LAK on r²SCAN geometries gives an O atom (bonded to 3 In and 1 Ga at 1.94 to 2.34 Å) in amorphous oxide of In and Ga in the atomic ratio 2:1 (no defects, quench #8) (remark: such values missed their lab check; a learned potential made the glass) a ¹⁷O quadrupolar coupling constant C_Q of -2.44 MHz.

HSE06 on r²SCAN geometries gives an O atom (bonded to 4 In; 3.23 Å from the defect) at interstitial H (charge +1; as a hydroxyl; nearest metals In at 2.6 Å, In at 2.8 Å, In at 2.9 Å, In at 2.9 Å and In at 3.1 Å) in amorphous oxide of In and Zn in the atomic ratio 5:1 (remark: such values missed their lab check; a learned potential made the glass) a ¹⁷O quadrupolar coupling constant C_Q of 1.91 MHz.

HSE06 on r²SCAN geometries gives an O atom (of a hydroxyl; neighbours Ga at 1.91 Å (which has 4 O), Zn at 2.19 Å (4 O), In at 2.37 Å (6 O); H at 0.989 Å; 0.99 Å from the defect) at interstitial H (charge +1; as a hydroxyl; nearest metals Ga at 2.3 Å, Zn at 2.3 Å, Ga at 2.4 Å, Ga at 2.5 Å and In at 2.8 Å) in amorphous In-Ga-Zn oxide (In:Ga:Zn = 1:4:1) (remark: such values missed their lab check; a learned potential made the glass) a ¹⁷O quadrupolar coupling constant C_Q of -4.71 MHz and an asymmetry parameter of the nuclear quadrupole interaction of 0.56.

r2SCAN meta-GGA gives an O atom (neighbours Ga at 1.93 Å (which has 4 O), Ga at 1.94 Å (4 O), Ga at 1.97 Å (4 O), Zn at 2.20 Å (4 O); 1.89 Å from the defect) at an O vacancy (charge +2; the missing O was bonded to 2 Ga and 1 Zn; nearest metals Ga at 1.7 Å, Ga at 2.0 Å, Zn at 2.3 Å, Ga at 2.6 Å and Ga at 2.7 Å) in amorphous Ga-Zn oxide (Ga:Zn = 1:1) (remark: such values missed their lab check; a learned potential made the glass; the sign means little, as η is near 1) a ¹⁷O quadrupolar coupling constant C_Q of -2.77 MHz and an asymmetry parameter of the nuclear quadrupole interaction of 0.86.

r²SCAN with semicore states predicts that an O atom (bonded to 2 In and 2 Zn at 2.00 to 2.23 Å) in amorphous oxide of In and Zn in the atomic ratio 2:1 (no defects, quench #3) (remark: such values missed their lab check; a learned potential made the glass; the sign means little, as η is near 1) has a ¹⁷O quadrupolar coupling constant C_Q of -1.29 MHz.

r2SCAN meta-GGA predicts that an O atom (of a hydroxyl; neighbours Zn at 2.01 Å (which has 5 O), Ga at 2.16 Å (5 O), In at 2.31 Å (5 O); H at 0.967 Å; 0.97 Å from the defect) at interstitial H (charge -1; as a hydroxyl; nearest metals Zn at 2.4 Å, In at 2.5 Å, In at 2.5 Å, Ga at 2.7 Å and Ga at 2.7 Å) in amorphous In-Ga-Zn oxide (In:Ga:Zn = 2:3:1) (remark: such values missed their lab check; a learned potential made the glass; metals trap two of the electrons, and in HSE06 such forms are almost never as stable as charge +1) has a ¹⁷O quadrupolar coupling constant C_Q of -6.71 MHz and an asymmetry parameter of the nuclear quadrupole interaction of 0.29.

HSE06 on r²SCAN geometries gives an O atom (bonded to 3 Ga; 2.72 Å from the defect) at interstitial H (charge -1; as a hydroxyl; nearest metals Ga at 2.4 Å, Ga at 2.4 Å, Ga at 2.6 Å, Ga at 2.6 Å and Ga at 2.6 Å) in amorphous Ga2O3 (remark: such values missed their lab check; a learned potential made the glass; metals trap two of the electrons; includes a lasting rearrangement of the glass) a ¹⁷O quadrupolar coupling constant C_Q of 5.57 MHz.

HSE06 on r²SCAN geometries gives an O atom (bonded to 1 In and 2 Ga; 3.72 Å from the defect) (the higher in coupling of 2 such) at interstitial H (charge -1; as a hydroxyl; nearest metals In at 2.4 Å, Ga at 2.6 Å, In at 2.8 Å, Ga at 3.1 Å and Ga at 3.3 Å) in amorphous oxide of In and Ga in the atomic ratio 1:1 (remark: such values missed their lab check; a learned potential made the glass; metals trap two of the electrons, and in HSE06 such forms are almost never as stable as charge +1) a ¹⁷O quadrupolar coupling constant C_Q of 4.90 MHz.

LAK on r²SCAN geometries predicts that an O atom (bonded to 3 Ga; 3.95 Å from the defect) at interstitial H (charge +1; as a hydroxyl; nearest metals Zn at 2.3 Å, Ga at 2.4 Å, Zn at 2.5 Å, Ga at 2.7 Å and Ga at 3.2 Å) in amorphous Ga-Zn oxide (Ga:Zn = 2:1) (remark: such values missed their lab check; a learned potential made the glass; includes a lasting rearrangement of the glass) has a ¹⁷O quadrupolar coupling constant C_Q of 6.04 MHz.

r²SCAN with semicore states gives an O atom (bonded to 1 In and 3 Ga at 1.90 to 2.26 Å) in amorphous In-Ga oxide (In:Ga = 1:5) (defect-free, quenched sample 7) (remark: such values missed their lab check; a learned potential made the glass; the sign means little, as η is near 1) a ¹⁷O quadrupolar coupling constant C_Q of -2.49 MHz.

LAK on r²SCAN geometries gives an O atom (bonded to 3 Ga at 1.86 to 1.95 Å) in amorphous oxide of Ga and Zn in the atomic ratio 5:1 (no defects, quench #7) (remark: such values missed their lab check; a learned potential made the glass) a ¹⁷O quadrupolar coupling constant C_Q of 5.97 MHz.

r2SCAN meta-GGA predicts that an O atom (bonded to 2 In, 1 Ga and 1 Zn; 3.22 Å from the defect) at an O vacancy with one H 2.4 Å away (charge -1; as H on metal; the missing O was bonded to 3 In and 1 Ga; the metals nearest to the vacant site are Ga at 1.4 Å, In at 1.9 Å, In at 2.1 Å, In at 2.5 Å and Ga at 3.4 Å) in amorphous InGaZnO4 (remark: such values missed their lab check; a learned potential made the glass; it may ionize in a larger cell; metals trap two of the electrons, and in HSE06 such forms are almost never as stable as charge +1) has a ¹⁷O quadrupolar coupling constant C_Q of 2.20 MHz and an asymmetry parameter of the nuclear quadrupole interaction of 0.79.

HSE06 on r²SCAN geometries gives an O atom (bonded to 2 Ga and 1 Zn; 2.94 Å from the defect) at an O vacancy (charge +2; the missing O was bonded to 1 Ga and 3 Zn; nearest metals Zn at 2.0 Å, Zn at 2.1 Å, Zn at 2.1 Å, Ga at 2.5 Å and Zn at 3.2 Å) in amorphous In-Ga-Zn oxide (In:Ga:Zn = 1:3:6) (remark: such values missed their lab check; a learned potential made the glass) a ¹⁷O quadrupolar coupling constant C_Q of 6.83 MHz.

r²SCAN with semicore states predicts that an O atom (bonded to 2 In, 1 Ga and 1 Zn at 1.89 to 2.28 Å) in amorphous mixed oxide of indium, gallium and zinc in the atomic proportions 3:2:1 (no defects, quench #5) (remark: such values missed their lab check; a learned potential made the glass) has a ¹⁷O quadrupolar coupling constant C_Q of -2.56 MHz.

r2SCAN meta-GGA predicts that an O atom (bonded to 3 In and 1 Zn; 3.68 Å from the defect) at interstitial H (charge +1; as a hydroxyl; nearest metals In at 2.8 Å, Zn at 2.8 Å, In at 2.9 Å, Ga at 3.4 Å and In at 3.7 Å) in amorphous mixed oxide of indium, gallium and zinc in the atomic proportions 10:1:1 (remark: such values missed their lab check; a learned potential made the glass; includes a lasting rearrangement of the glass) has a ¹⁷O quadrupolar coupling constant C_Q of 1.53 MHz and an asymmetry parameter of the nuclear quadrupole interaction of 0.41.

LAK on r²SCAN geometries gives an O atom (bonded to 2 In and 2 Zn; 3.49 Å from the defect) at an O vacancy holding one H (charge -1; as H on metal; the missing O was bonded to 1 In and 3 Zn; nearest metals In at 1.6 Å, Zn at 2.0 Å, Zn at 2.0 Å, Zn at 2.2 Å and Zn at 3.1 Å) in amorphous mixed oxide of indium, gallium and zinc in the atomic proportions 2:1:3 (remark: such values missed their lab check; a learned potential made the glass; it may ionize in a larger cell; metals trap two of the electrons, and in HSE06 such forms are almost never as stable as charge +1) a ¹⁷O quadrupolar coupling constant C_Q of 3.96 MHz.